Calculated properties

Within r²SCAN, transjordanite (Ni2P) is found to have a bare intraband plasma frequency ħω_p of 3.79 eV, a minimum unscreened ħω_p over polarizations of 3.62 eV, a fraction of incident sunlight absorbed by an opaque specimen of 45 %, a T_vis of a 10 nm film of 27 % and an average interband dielectric loss factor ε″ over the 800–2500 nm band of 28.
intermetallic W3Ru3Ir2 (Pmmm) was studied in r²SCAN, where its bare intraband plasma frequency ħω_p equals 5.86 eV, its minimum unscreened ħω_p over polarizations equals 5.23 eV, its fraction of incident sunlight absorbed by an opaque specimen equals 32 %, its T_vis of a 10 nm film equals 11 %, its spectral width of the indefinite-permittivity range equals 0.00 eV and its average interband dielectric loss factor ε″ over the 800–2500 nm band equals 63.
intermetallic NbV2Mo6 (P-1) was studied in r²SCAN, where its bare intraband plasma frequency ħω_p equals 6.88 eV, its minimum unscreened ħω_p over polarizations equals 6.39 eV, its lowest bulk plasmon energy equals 11.09 eV, its plasmonic quality factor −ε_1/ε_2 at 633 nm equals 0.11, its fraction of incident sunlight absorbed by an opaque specimen equals 33 % and its T_vis of a 10 nm film equals 15 %.
Within r²SCAN, intermetallic PdAu5Zn4 (P4/mmm) is found to have a bare intraband plasma frequency ħω_p of 8.08 eV, a minimum unscreened ħω_p over polarizations of 7.57 eV, a plasmonic quality factor −ε_1/ε_2 at 633 nm of 1.4, a fraction of incident sunlight absorbed by an opaque specimen of 21 %, a T_vis of a 10 nm film of 31 % and a spectral width of the indefinite-permittivity range of 0.00 eV.
intermetallic YTa2Fe3 (P4/mmm) was studied in r²SCAN, where its bare intraband plasma frequency ħω_p equals 3.37 eV, its minimum unscreened ħω_p over polarizations equals 2.74 eV, its lowest bulk plasmon energy equals 16.94 eV, its fraction of incident sunlight absorbed by an opaque specimen equals 43 %, its T_vis of a 10 nm film equals 21 % and its spectral width of the indefinite-permittivity range equals 0.00 eV.
Within r²SCAN, La2Pd3InAl4 (P-4m2) is found to have a bare intraband plasma frequency ħω_p of 3.93 eV, a minimum unscreened ħω_p over polarizations of 2.53 eV, a lowest bulk plasmon energy of 12.95 eV, a plasmonic quality factor −ε_1/ε_2 at 633 nm of 0.16, a fraction of incident sunlight absorbed by an opaque specimen of 40 % and a T_vis of a 10 nm film of 29 %.
Zr3Ru4Zn (R-3m) was studied in r²SCAN, where its bare intraband plasma frequency ħω_p equals 4.18 eV, its minimum unscreened ħω_p over polarizations equals 4.11 eV, its lowest bulk plasmon energy equals 13.43 eV, its fraction of incident sunlight absorbed by an opaque specimen equals 45 %, its T_vis of a 10 nm film equals 20 % and its spectral width of the indefinite-permittivity range equals 0.00 eV.
intermetallic Ba2Sr3In4 (P-3m1) was studied in r²SCAN, where its bare intraband plasma frequency ħω_p equals 2.64 eV, its minimum unscreened ħω_p over polarizations equals 2.14 eV, its lowest bulk plasmon energy equals 9.40 eV, its plasmonic quality factor −ε_1/ε_2 at 633 nm equals 0.52, its fraction of incident sunlight absorbed by an opaque specimen equals 41 % and its T_vis of a 10 nm film equals 38 %.
Within r²SCAN, intermetallic MgRhZn4 (F-43m) is found to have a bare intraband plasma frequency ħω_p of 4.97 eV, a lowest bulk plasmon energy of 14.18 eV, a fraction of incident sunlight absorbed by an opaque specimen of 45 %, a T_vis of a 10 nm film of 19 % and an average interband dielectric loss factor ε″ over the 800–2500 nm band of 24.
intermetallic CaCu9Cd2 (P4/mbm) was studied in r²SCAN, where its bare intraband plasma frequency ħω_p equals 5.67 eV, its minimum unscreened ħω_p over polarizations equals 5.14 eV, its plasmonic quality factor −ε_1/ε_2 at 633 nm equals 1.6, its fraction of incident sunlight absorbed by an opaque specimen equals 22 %, its T_vis of a 10 nm film equals 37 % and its average interband dielectric loss factor ε″ over the 800–2500 nm band equals 47.
Within r²SCAN, ThSiS (I4/mmm) is found to have a bare intraband plasma frequency ħω_p of 3.34 eV, a minimum unscreened ħω_p over polarizations of 1.01 eV, a lowest bulk plasmon energy of 17.44 eV, a fraction of incident sunlight absorbed by an opaque specimen of 53 %, a T_vis of a 10 nm film of 39 % and a spectral width of the indefinite-permittivity range of 0.81 eV.
intermetallic CaLa3Al8 (R3m) was studied in r²SCAN, where its bare intraband plasma frequency ħω_p equals 3.15 eV, its minimum unscreened ħω_p over polarizations equals 3.02 eV, its lowest bulk plasmon energy equals 13.14 eV, its plasmonic quality factor −ε_1/ε_2 at 633 nm equals 0.18, its fraction of incident sunlight absorbed by an opaque specimen equals 36 % and its T_vis of a 10 nm film equals 18 %.
intermetallic AgAu14Al (P4/mmm) was studied in r²SCAN, where its bare intraband plasma frequency ħω_p equals 7.11 eV, its minimum unscreened ħω_p over polarizations equals 7.01 eV, its plasmonic quality factor −ε_1/ε_2 at 633 nm equals 3.5, its fraction of incident sunlight absorbed by an opaque specimen equals 21 %, its T_vis of a 10 nm film equals 57 % and its spectral width of the indefinite-permittivity range equals 0.00 eV.
intermetallic PtAu (R-3m) was studied in r²SCAN, where its bare intraband plasma frequency ħω_p equals 6.39 eV, its minimum unscreened ħω_p over polarizations equals 5.64 eV, its plasmonic quality factor −ε_1/ε_2 at 633 nm equals 0.87, its fraction of incident sunlight absorbed by an opaque specimen equals 27 %, its T_vis of a 10 nm film equals 25 % and its spectral width of the indefinite-permittivity range equals 0.00 eV.
MgPtAl5 (P4/mmm) was studied in r²SCAN, where its bare intraband plasma frequency ħω_p equals 6.23 eV, its minimum unscreened ħω_p over polarizations equals 5.89 eV, its lowest bulk plasmon energy equals 16.03 eV, its plasmonic quality factor −ε_1/ε_2 at 633 nm equals 0.59, its fraction of incident sunlight absorbed by an opaque specimen equals 27 % and its T_vis of a 10 nm film equals 14 %.
intermetallic VNiRuIr (Pmmm) was studied in r²SCAN, where its bare intraband plasma frequency ħω_p equals 5.38 eV, its minimum unscreened ħω_p over polarizations equals 4.74 eV, its plasmonic quality factor −ε_1/ε_2 at 633 nm equals 0.19, its fraction of incident sunlight absorbed by an opaque specimen equals 29 %, its T_vis of a 10 nm film equals 7 % and its spectral width of the indefinite-permittivity range equals 0.00 eV.